Calculated properties

| Compound | Case | Theory | Remark | Result |
|---|---|---|---|---|
| niobium impurity at the CSL Σ3 (112)[1-10] symmetric tilt boundary in face-centred cubic copper | 0.63 nm² per solute atom | r2SCAN | not checked against measurements | free-surface segregation energy, ΔE_seg^FS, relative to substitutional solute in bulk Cu, for the lowest-energy site on either fracture surface (negative = segregation favored) -0.14 eV |
| Re at the Cu/TaN coincidence phase boundary, (111) plane of Cu against the Ta-terminated (0001) plane of WC-type TaN | A = 0.66 nm² per solute, coincidence lattice of 4:3 surface meshes, azimuthal rotation 30°, TaN strained by -0.6% and -0.6% | r2SCAN | not checked against measurements; an idealized interface, with no sites tried inside the TaN; the host has moments that may be an artifact; the conductor would break within itself first | free-surface segregation energy of a solute from a substitutional site in bulk Cu to the TaN fracture surface (negative if bound) -1.05 eV |